Computed values

According to r2SCAN+D3(BJ)-ATM+SOC, trigonal titanium disilicide (space group P3212, no. 153) has a D(E) averaged from about 0.4 eV below to about 0.4 eV above EF of 0.381 states/eV per atom.
At the SG4 level, a 2D sheet of monoclinic SnTeS4 (space group C2/m, no. 12) (2 layers) shows an electron band mass of 0.40 mₑ.
According to r²SCAN, cubic Ti-Cu-Ni-Al compound Ti2Cu3NiAl2 (space group Pn-3m, no. 224) has a reflectivity at 589 nm of 38.55 %, an optical constant n at 589 nm of 2.862, an Im(ñ) at 589 nm of 1.927, an optical constant n at 193 nm of 1.466 and an Im(ñ) at 193 nm of 2.512.
According to HSE, the orthorhombic Ni-Al compound Ni4Al (001) surface (space group Imma, no. 74) (17.8 Å film) (remark: doubtful: it includes the strain energy of another functional's geometry) has a surface energy γ of 1.76 J m-2.